First-principles data

At the RPBE on r²SCAN geometries level, dissolved Pt in NiSi [Pnma] (rich limits set by the pure elements or spontaneous vacancies, ignoring other compounds) (remark: the same calculation in r2SCAN missed its lab check; may not be converged with the cell's size; this route is in doubt) shows an activation energy for Si-vacancy-mediated diffusion at equilibrium under Ni-rich conditions, referenced to the most stable site of 2.02 eV and a Q (V_Si mechanism, equilibrium, Si-rich, from the most stable site) of 4.79 eV.
According to transition-state theory on rev-vdW-DF2//r²SCAN+rVV10, the reaction O-[C3H7Cl2Si]* + Hf(NMe2)4 → O-Hf(NMe2)3* + [C3H7Cl2Si]NMe2* (Hf(NMe2)4 = tetrakis(dimethylamido)hafnium) at a full inhibitor layer of trichloro(propyl)silane (bound by Si(nPr)Cl3 + H* → SiC3H7Cl2* + HCl; 2.5 per nm²) on amorphous HfO2 with 6.7 OH per nm² (1.19 nm² cell, gas at 10 Pa) (remark: not checked against measurements; one patch of a glass that a learned potential made; other bonds change too; with estimated vibrations) has a log₁₀ of the net reaction rate per surface site (s⁻¹) at 150 °C, side reactions ignored of -30.8, a log₁₀ of the net reaction rate per surface site (s⁻¹) at 250 °C, side reactions ignored of -26.2 and a log₁₀ of the net reaction rate per surface site (s⁻¹) at 350 °C, side reactions ignored of -23.3.
According to r²SCAN+rVV10, the band of the umbrella of CH3 bonded to Si (2 modes per cell) at the reacting site after the step O-H* + O-SiMe2(NMe2)* → (O)2SiMe2* + HNMe2 (earlier: SiMe2(NMe2)2 binds at O-H and loses NMe2 as HNMe2) on amorphous SiO₂ surface carrying 4.1 × 10¹⁴ OH/cm² (cell area 1.5 nm²) (remark: such values missed their lab check in r2SCAN+rVV10; one small patch, and a learned potential made the glass; the product may have lower forms) has an ω_harm (lowest mode of the band) of 1275 cm⁻¹, an upper end of the band's harmonic frequency range of 1285 cm⁻¹, a harmonic infrared absorption frequency for surface-normal polarisation of 1284 cm⁻¹ and a harmonic IR band position for light polarized parallel to the surface of 1276 cm⁻¹.
At the r²SCAN-D4/SMD//B3LYP-D4 level, the process HF + SiHF₂(OH) → SiF₃(OH) + H₂ in the aqueous phase (pure water as a continuum only, non-dissociated solutes at 1 mol/L) (remark: checked against only a few measurements; the continuum hydrates HF too weakly) shows a ΔG_rxn at 25 °C of -116.6 kJ/mol.